Formula; Space group; Case; Method; Remark; ε(0/-1) − E_VBM in the bulk [eV]
SiC (silicon carbide); P6_3mc; Cl on the C sublattice at the Si-terminated core of the Frank partial dislocation of vacancy character, 4H polytype, Burgers vector 1/4[0001], line along ⟨11-20⟩, fault plane (0001), lowest core structure found, one defect per 12.3 Å of line; HSE06 on r²SCAN geometries; "not checked against measurements; an electronic state is unsure"; 2.86